{"formula": "Hf12N13", "sg": "R-3", "case": "(10-11) surface", "xc": "DFT (PBEsol)", "surface energy per unit area [J m⁻²]": 2.13}
{"formula": "Bi8 In3 Ir1 O28 Sb1 Ta3(11̄1) slab", "sg": "P1", "xc": "r2SCAN meta-GGA", "remark": "perhaps lowered by a distortion", "surface energy per unit area [J m⁻²]": 0.93}
{"formula": "calcium lanthanum titanium oxide Ca₅La₂Ti₈O₂₄", "sg": "Pm", "case": "(100) surface plane", "xc": "r2SCAN meta-GGA", "surface energy per unit area [J m⁻²]": 1.08}
{"formula": "Ba2Fe2O5", "sg": "P4/mmm", "case": "(101) surface", "xc": "r2SCAN meta-GGA", "surface energy per unit area [J m⁻²]": 0.78}
{"formula": "cobalt aluminum fluoride CoAlF₆", "sg": "Fm3̄m", "case": "(211) surface plane", "xc": "r2SCAN meta-GGA", "surface energy per unit area [J m⁻²]": 0.67}
{"formula": "Ru-Pd compound Ru₅Pd₂", "sg": "R3̄m", "case": "(0001) surface plane", "xc": "r2SCAN meta-GGA", "surface energy per unit area [J m⁻²]": 1.30}
{"formula": "lithium zinc gallium nitride Li₇Zn₄GaN₆", "sg": "C222", "case": "(311) surface plane", "xc": "r2SCAN meta-GGA", "remark": "may be polar", "surface energy per unit area [J m⁻²]": 1.13}
{"formula": "B23 C18 N23(100) slab", "sg": "Cm", "xc": "r2SCAN meta-GGA", "surface energy per unit area [J m⁻²]": 0.05}
{"formula": "Ag2CdGeS4", "sg": "Pmn21", "case": "(120) surface", "xc": "r2SCAN meta-GGA", "remark": "perhaps lowered by a distortion", "surface energy per unit area [J m⁻²]": 0.25}
{"formula": "Ta9Nb2Tl", "sg": "P4/nmm", "case": "(001) surface", "xc": "r2SCAN meta-GGA", "surface energy per unit area [J m⁻²]": 0.25}
{"formula": "Zr4C2PCl2", "sg": "P63/mmc", "case": "(0001) surface", "xc": "r2SCAN meta-GGA", "surface energy per unit area [J m⁻²]": 0.02}
{"formula": "Al1 Cs1 N5 Si2 Ta1(0001) slab", "sg": "P3m1", "xc": "r2SCAN+rVV10", "surface energy per unit area [J m⁻²]": 0.08}
{"formula": "Al1 As32 Cd7 Mg8 Mo1 Sn15(120) slab", "sg": "P4̄", "xc": "r2SCAN+rVV10", "surface energy per unit area [J m⁻²]": 0.81}
{"formula": "Be6 Cl4 F12 Si1(310) slab", "sg": "I4̄3m", "xc": "r2SCAN meta-GGA", "surface energy per unit area [J m⁻²]": 0.60}
{"formula": "N2 O7 Ti1(110) slab", "sg": "I2₁2₁2₁", "xc": "r2SCAN+U+rVV10", "surface energy per unit area [J m⁻²]": 0.46}
{"formula": "tungsten molybdenum oxide WMoO₆", "sg": "P1̄", "case": "(11̄0) surface plane", "xc": "r2SCAN+U+rVV10", "surface energy per unit area [J m⁻²]": 0.67}
{"formula": "magnesium zinc gallium selenide Mg₈Zn₃GaSe₁₂", "sg": "P1", "case": "(100) surface plane", "xc": "r2SCAN meta-GGA", "remark": "may be polar", "surface energy per unit area [J m⁻²]": 0.49}
{"formula": "Cl4 Cs2 Ge1(111̄) slab", "sg": "C2/m", "xc": "r2SCAN+rVV10", "surface energy per unit area [J m⁻²]": 0.21}
{"formula": "zirconium antimonide ZrSb₂", "sg": "P4/nmm", "case": "(001) surface plane", "xc": "r2SCAN meta-GGA", "surface energy per unit area [J m⁻²]": 0.79}
{"formula": "Hf6(CN2)C2N3", "sg": "P-3m1", "case": "(01-14) surface", "xc": "r2SCAN meta-GGA", "surface energy per unit area [J m⁻²]": 1.55}
{"formula": "N1 O32 Sc8 V7(001) slab", "sg": "I4̄2m", "xc": "r2SCAN meta-GGA", "surface energy per unit area [J m⁻²]": 1.65}
{"formula": "strontium gallium niobium oxide Sr₂GaNbO₆", "sg": "I4/m", "case": "(211) surface plane", "xc": "r2SCAN meta-GGA", "surface energy per unit area [J m⁻²]": 1.35}
{"formula": "Ca6IrGa2", "sg": "P-62m", "case": "(21-30) surface", "xc": "r2SCAN meta-GGA", "surface energy per unit area [J m⁻²]": 0.68}
{"formula": "Bi8 In2 Ir1 O28 Rh1 Ta4(011) slab", "sg": "P1", "xc": "r2SCAN meta-GGA", "remark": "may be polar", "surface energy per unit area [J m⁻²]": 1.00}
{"formula": "A15 Mo₃Ga(100) slab", "xc": "r2SCAN meta-GGA", "surface energy per unit area [J m⁻²]": 2.79}
{"formula": "Sb4 Sc5 Si1(010) slab", "sg": "Cmcm", "xc": "r2SCAN meta-GGA", "surface energy per unit area [J m⁻²]": 0.51}
{"formula": "Hf-Pt compound Hf₃Pt", "sg": "Pm3̄n", "case": "(321) surface plane", "xc": "r2SCAN meta-GGA", "surface energy per unit area [J m⁻²]": 1.87}
{"formula": "Mn-Pd compound MnPd₂", "sg": "Pnma", "case": "(001) surface plane", "xc": "r2SCAN meta-GGA", "surface energy per unit area [J m⁻²]": 1.75}
{"formula": "ZnScAlO4", "sg": "R3m", "case": "(10-11) surface", "xc": "r2SCAN meta-GGA", "surface energy per unit area [J m⁻²]": 1.27}
{"formula": "silver tantalum sulfide Ag₃TaS₄", "sg": "P4̄3m", "case": "(100) surface plane", "xc": "r2SCAN meta-GGA", "remark": "may be polar", "surface energy per unit area [J m⁻²]": 0.50}
{"formula": "silver gold tantalum telluride AgAu₂TaTe₄", "sg": "P4̄2m", "case": "(111) surface plane", "xc": "r2SCAN+rVV10", "surface energy per unit area [J m⁻²]": 0.53}
{"formula": "manganese gallium nitride MnGaN₂", "sg": "I4̄2d", "case": "(101) surface plane", "xc": "r2SCAN meta-GGA", "surface energy per unit area [J m⁻²]": 1.84}